First-principles data

According to HSE06+D3(BJ), monoclinic C2N2O6S2 [C2/c, No. 15] has a computed direct gap Eg,dir of 5.381 eV.
At the r2SCAN+rVV10 level, trigonal SiSb4Te7 [P-3m1, No. 164] (+2.4% equibiaxial strain in (0001)) shows a computed direct gap Eg,dir of 0.242 eV.
At the evGW0@r2SCAN level, Pb2ZrSnO6 [P4/mmm] shows a computed direct gap Eg,dir of 3.112 eV and an optical transition energy (median) of 6.918 eV.
According to DD-r2SCANH, triclinic C2H7N3S2 [P-1, No. 2] has a computed direct gap Eg,dir of 3.441 eV.
At the TPSS level, orthorhombic Rb3AgH4 [Imm2, No. 44] shows a computed direct gap Eg,dir of 2.466 eV.
At the r2SCANh level, trigonal Ba3MgTa2Se9 [P-3m1, No. 164] shows a computed direct gap Eg,dir of 0.950 eV.
According to HSE06 hybrid DFT, monoclinic Zn2Cd4Se3Te3 [Cm, No. 8] has a computed direct gap Eg,dir of 1.405 eV and a hole effective mass (harmonic mean over directions) of 0.246 m0.
According to SCAN0, tetragonal ordered Cd0.8Zn0.2Se [I-4, No. 82] (-1.2% equibiaxial strain in (001)) has a computed direct gap Eg,dir of 2.407 eV.
According to B1WC, ZnPb4S4Se [P1] has a computed direct gap Eg,dir of 1.751 eV.
According to DD-r2SCANH, monoclinic NbOI2 [C2/m, No. 12] has a computed direct gap Eg,dir of 1.732 eV.
At the TM level, orthorhombic AlGaS2Te [Pmm2, No. 25] (under +4.5% shear between [100] and [001]) shows a computed direct gap Eg,dir of 2.530 eV.
At the r2SCAN-L level, SbNO [I212121] shows a computed direct gap Eg,dir of 1.512 eV.